* rutile iridium dioxide(101) surface, 12.9 Å thin film: DFT (PBEsol) DOS near EF (about ±0.2 eV) 0.538 states/eV per atom
* rhombohedral ZnRu₄V₃(112̄0) surface (space group R3̄m, No. 166), 10.5 Å thin film: r²SCAN+SOC DOS near EF (about ±0.2 eV) 0.649 states/eV per atom
* Bi₂Ni₃Te₂, (001)-oriented slab, roughly 12 angstroms thick, using the ordered phase's crystallographic axes, outermost bismuth atoms replaced by phosphorus: HSE06 hybrid DFT DOS near EF (about ±0.2 eV) 0.457 states/eV per atom
* monoclinic AlCuAg(010) surface (space group P2₁/m, No. 11), 4.4 Å thin film: optPBE-vdW (remark: doubtful) DOS near EF (about ±0.2 eV) 0.569 states/eV per atom
* rock-salt indium(II) selenide(001) surface (space group Fm3̄m, No. 225), 14.5 Å thin film: r2SCAN meta-GGA DOS near EF (about ±0.2 eV) 0.417 states/eV per atom
* trigonal PdCo₄(101̄0) surface (space group P3̄m1, No. 164), 8.8 Å thin film: r2SCAN meta-GGA DOS near EF (about ±0.2 eV) 0.763 states/eV per atom, spin polarization near the Fermi level -64.72 %, maximum local spin moment 2.112 μB
* rhombohedral ZnLaAsN(112̄0) surface (space group R3m, No. 160), 7.9 Å thin film: r²SCAN+SOC DOS near EF (about ±0.2 eV) 0.649 states/eV per atom
* orthorhombic In₂PdSc(001) surface (space group Cmcm, No. 63), 14.5 Å thin film: HSE06 hybrid DFT DOS near EF (about ±0.2 eV) 0.318 states/eV per atom
* rhombohedral CrV₄(101̄1) surface (space group R3̄m, No. 166), 6.9 Å thin film: r2SCAN meta-GGA DOS near EF (about ±0.2 eV) 1.229 states/eV per atom
* tetragonal AgAuMn(110) surface (space group I4mm, No. 107), 7.1 Å thin film: r2SCAN meta-GGA DOS near EF (about ±0.2 eV) 0.464 states/eV per atom, spin polarization near the Fermi level -19.49 %, maximum local spin moment 4.471 μB
* tetragonal NiMgSi (space group P4/nmm, No. 129): WC DOS near EF (about ±0.2 eV) 0.512 states/eV per atom, GH 45.99 GPa, Young's modulus E in the Hill approximation 119.3 GPa, C11 164.3 GPa, C12 44.17 GPa, C13 74.77 GPa
* tetragonal Ti₆CBi₂(101) surface (space group I4/mmm, No. 139), 14.5 Å thin film: WC (remark: doubtful: the average over energy may be far from the value at the Fermi level itself, and can even change the other way) DOS near EF (about ±0.2 eV) 1.107 states/eV per atom
* orthorhombic Pd₂PtFe₃(110) surface (space group Pmmm, No. 47), 4.3 Å thin film: r2SCAN meta-GGA DOS near EF (about ±0.2 eV) 0.657 states/eV per atom, maximum local spin moment 3.245 μB
* CoZnSn (space group Ama2), (100) surface, 10.3 Å film: r2SCAN meta-GGA DOS near EF (about ±0.2 eV) 0.606 states/eV per atom
* LaPdCuGa (space group R3m): AM05 DOS near EF (about ±0.2 eV) 0.666 states/eV per atom, average band velocity magnitude at EF 4.303 10⁵ m/s
* hexagonal AuIr₂Y₃Mg₃ (space group P6̄2m, No. 189): v2-sregTM DOS near EF (about ±0.2 eV) 0.637 states/eV per atom